Calculated properties

[r2SCAN+U+rVV10] Cu2Si3O7 [Cmc2_1]: V/N = 13.9 A^3/atom
[r2SCANh] orthorhombic BeSiN2 [Pna21]: magnetic moment per atom = 0.00 μ_B/atom
[r²SCAN] Ni2GeSi [Pmn21]: calculated density = 7.19 g/cc, energy relative to competing phases = 36 meV per atom, cohesive energy of the solid = 4.82 eV/atom, DOS(EF) = 0.27 per eV per atom
[r²SCAN] NaCa4B3N6 [R-3m]: shear modulus G = 48 GPa, Young's modulus of elasticity = 124 GPa
[r²SCAN] Fe2VAl [P4/mmm]: V/N = 11.3 A^3/atom
[a learned potential (on structures that it relaxed and DFT didn't)] CeMgV2O8 [C2/m], ion: H, by: interstitial, directions: 1: MLFF-predicted migration energy Em of H_i along the easiest route = 0.22 eV
[r2SCANh] TaVO5 [P2_1/c]: magnetic moment per atom = 0.00 μ_B/atom
[r2SCAN+rVV10] La4BiAs3 [I4/mmm]: formation energy = -1.66 eV/atom
[r2SCAN+U+rVV10] CuReO4 [I4_1/a], (001)-oriented surface: VBM depth below vacuum = 6.57 eV
[r²SCAN] Au4Zn [C2/m], (13-2) surface: surface energy σ = 0.84 J/m^2
[r²SCAN] UHf3C4 [R-3m]: magnetic moment per atom = 0.00 μ_B/atom
[band alignment (HSE06, as a correction to r2SCAN)] KY2AgO4 [P-3m1], (0001)-oriented surface, against: InP (remark: about 3.5 eV less on a face of like energy): HSE06 CBO vs. InP = 6.89 eV
[r²SCAN] MnGeO4 [Cmmm]: calculated density = 5.72 g/cc, energy relative to competing phases = 5 meV per atom, cohesive energy of the solid = 4.99 eV/atom
[r²SCAN] OsPd11Au4Sn16 [C2/m], (110)-oriented surface: surface energy σ = 0.93 J/m^2
[HSE] thortveitite-type In2Ge2O7 [C2/m]: theoretical minimum vertical gap between the valence and conduction bands = 3.83 eV, theoretical energy gap including spin-orbit interaction = 3.82 eV [measured: band gap = 4.43 eV]
[PET-MAD] NiIn8Te6 [Fm-3m], (100)-oriented surface: MLIP molecular adsorption energy of CO2 (MLIP-relaxed structures) = -0.37 eV
[DD-r2SCANH with spin-orbit coupling] Ba2BiV2O7(PO4) [P2_1/c]: energy by which the lowest direct gap exceeds the band gap with the DD-r2SCANH functional = 0.01 eV
[HSE] Zn2(NH2)F3 [Cmcm]: theoretical minimum vertical gap between the valence and conduction bands = 5.12 eV, calculated density = 3.19 g/cc
[the study of a defect (r2SCAN+rVV10, against HSE06's band edges)] W2SeS3 [Cmce], H(i): ΔHf of the defect at EF = E_VBM + Eg/2 in its most favorable growth limit = 2.07 eV
[r2SCAN+rVV10] Cs2Ir2P2Cl [I4/mmm]: incompressibility = 56 GPa
[r2SCANh] Ag31Cu(SO4)8Te8 [P1]: formation energy = -0.78 eV/atom
[r²SCAN] Sc3Ru2ZnN [Fd-3m]: calculated density = 6.52 g/cc, energy relative to competing phases = 181 meV per atom, cohesive energy of the solid = 5.23 eV/atom, DOS(EF) = 0.36 per eV per atom
[r²SCAN] PtAg3 [I4/mmm]: magnetic moment per atom = 0.00 μ_B/atom
[r²SCAN] WAl3 [C2/m], (131)-oriented surface: work function = 4.47 eV